DFT results

Formula, Symmetry, Case, Theory, Remark, Result
Y₂IrRh, "Fm3̄m, no. 225", "Ir-site Ni, 1 out of 8", DFT-LDA, doubtful: it includes the strain energy of another functional's geometry, energy of substitution 0.98 eV
Fr₂BiF₆, -, "slab cut parallel to the (101̄1) plane, approximately 8 Å thick, indexed in the unit cell of the ordered structure", r2SCAN meta-GGA, -, DOS within ~0.2 eV of EF 0.571 states/eV per atom
rock salt PuSb(001) slab, -, thickness t = 6.1 Å, HSE06 hybrid DFT, -, DOS within ~0.2 eV of EF 0.089 states/eV per atom; near-EF spin polarization 79.77 %; maximum site-projected spin moment 4.888 Bohr magnetons
Ti₄C₂AsP, "P6̄m2, no. 187", -, r2SCAN meta-GGA, -, a-axis length 3.203 angstrom; unit-cell parameter c 11.65 angstrom; calculated density 5.157 g/cm^3; nearest-neighbor distance averaged over all atoms 2.269 angstrom; minimum distance between any two atoms 2.166 angstrom
Zr₂TiO₆(100) slab, "P4₂/mnm, no. 136", thickness t = 9.5 Å, DFT (PBEsol), -, theoretical band-gap energy 2.98 eV
RhPdNiAl(110) slab, "F4̄3m, no. 216", thickness t = 6.3 Å, HSE06 hybrid DFT, -, net spin moment 0.35 Bohr magnetons per atom
LaAu6Si2, P4/mmm, "Ge substituting for Si, 1 in 8", r2SCAN meta-GGA, -, a-axis length 4.391 angstrom; unit-cell parameter c 8.761 angstrom; average nearest-neighbor distance at the 5-coordinate dopant site 2.576 angstrom; relative change in volume per atom 0.530 %
Mg₂SnSiN₄, "P2₁, no. 4", "neutral Mg vacancy (site 2 of 2), 32-atom cell, μi = μi(pure element)", HSE06 hybrid DFT, -, energy of formation 6.92 eV
Ir3Zn, I4/mmm, "(100) surface, 9.6 Å film", DFT (PBEsol), -, theoretical band-gap energy 0.00 eV
Sc₃Ti₂TaN₆, "C2/m, no. 12", "Ti-site vanadium, 1 out of 6", HSE06 hybrid DFT, doubtful: it includes the strain energy of another functional's geometry, energy of substitution 0.79 eV
Mg₄CeNdSi₄, "I4/mmm, no. 139", -, DFT (PBEsol), "doubtful: the average over energy may be far from the value at the Fermi level itself, and can even change the other way", DOS within ~0.4 eV of EF 1.605 states/eV per atom
Ga₅AlN₃Sb₃, "Cm, no. 8", "neutral Al-on-Sb antisite defect (site 2 of 2), 36-atom cell, μi = μi(pure element)", vdW-DF-C09, doubtful: it includes the strain energy of another functional's geometry, energy of formation 1.45 eV
Rb₂Hg₂SnI₄(101) slab, "I4/mmm, no. 139", thickness t = 6.3 Å, GW (G0W0 from r2SCAN), -, theoretical direct band gap 2.924 eV
YScAu2Ga2, P-3m1, "(11-20) surface, 8.8 Å film", DFT (PBEsol), -, E_vac − EF 4.36 eV
Sr₅Pd₂Ag, "Fmmm, no. 69", "neutral Ag-on-Pd antisite defect, supercell of 32 atoms", optB88-vdW, -, DOS within ~0.4 eV of EF 0.620 states/eV per atom
Sr₂ZnPBi(010) slab, "P2₁/m, no. 11", thickness t = 6.7 Å, PBEsol+D3(BJ), -, CBM depth below vacuum 3.19 eV